Within PBEsol (partly with r²SCAN force constants) + T-matrix and Boltzmann transport, a carbon-for-aluminum substitution (C_Al) in cubic AlAs (charge state q = 0, spin S = 1/2, defect density 1×10²⁰ cm⁻³) (remark: the same calculation in r2SCAN missed its lab check; leaves out scattering by the defect's spin or reorientation; the change in the bonds probably reaches beyond the atoms calculated; from a small supercell, whose images affect the defect strongly) is found to have a lattice thermal conductivity at 300 K (free paths limited by boundaries to 20 nm) of 6.64 W/(m K), a lattice thermal conductivity at 300 K (free paths limited by boundaries to 100 nm) of 14.8 W/(m K) and a lattice thermal conductivity at 300 K (free paths limited by boundaries to 1000 nm) of 29.8 W/(m K).
Within a mean-field microkinetic model on r²SCAN+rVV10//rev-vdW-DF2 (worse than guessing on published processes), Ni(PF₃)₄/AlH(CH₃)₂ thermal ALD of NiAl (Ni(PF₃)₄ dosed first) on Al/Ni-terminated NiAl(110) (doses: 10 Pa for 2 s then 100 Pa for 10 s, with 5 s purges) (remark: this model missed its lab check; saturation is unsure, as dense layers rebuild the surface; no growth of NiAl, with solid C favoured; that may be false, as this functional puts deposition too far uphill; the co-reactant alone keeps depositing its own metal; not yet steady) is found to have a net Al growth per cycle (300 °C) of 0.33 atoms/nm² and a net Ni growth per cycle (300 °C) of 0.00 atoms/nm².
Within r2SCAN meta-GGA, Mn on Hf's site in monoclinic HfO2 in P21/c (net spin 3 μB at charge 0 and 4 μB at charge -1) (remark: such energies were too low in their lab check) is found to have a vertical emission energy if radiative (electron capture at charge 0) of 1.58 eV and a vertical photoionization energy (electron release from charge -1) of 3.92 eV.
the gas-phase ion-pair formation e⁻ + SiCl(NMe2)3 → SiCl(NMe2)2⁺ + NMe2⁻ + e⁻ was studied in ωB97M-V//ωB97X-D3(BJ) (remark: not checked against measurements), where its thermochemical threshold energy at 0 K equals 9.50 eV.
Within rev-vdW-DF2, 1L-BN on polar 1L-CuBiP₂Se₆ (BN(√7×√7)/polar layer(1×1), interlayer twist 19°, polar layer strained to commensurability, its Cu side at the interface, its dipole toward the interface) (remark: not checked against measurements) is found to have a calculated band gap of 1.16 eV.
Within rev-vdW-DF2, CNCO on the (101̄5) surface of ruthenium is found to have a shortest bond from adsorbate C to surface Ru of 1.99 Å, a shortest bond from adsorbate N to surface Ru of 2.12 Å, a longest C-N bond length within the adsorbate of 1.50 Å and a C-O bond length within the adsorbate of 1.19 Å.
Within r²SCAN+rVV10, non-polar orthorhombic (Pbcn) Hf0.5Zr0.5O2 with Ce on 6.25% of the cation sites (clamped to the polar phase's (111) plane at +2% biaxial strain, in its own lowest orientation, one quasi-random Hf15Zr15Ce2O64 cell) (remark: not checked against measurements) is found to have an energy relative to the polar Pca21 film of 61.5 meV per formula unit.
Within rev-vdW-DF2, AlMe2Cl adsorbed on bare NiSi(010), in the setting Pnma, whose b is the shortest axis (coverage 0.89 per nm², intact) (remark: not checked against measurements; may include a relaxation of the slab itself; the thin slab distorts; the surface is metastable, as it has a lower form; at best metastable, as a reacted form is lower in r2SCAN+rVV10) is found to have an adsorption energy (against half a free [AlMe2Cl]2 molecule) of -0.96 eV.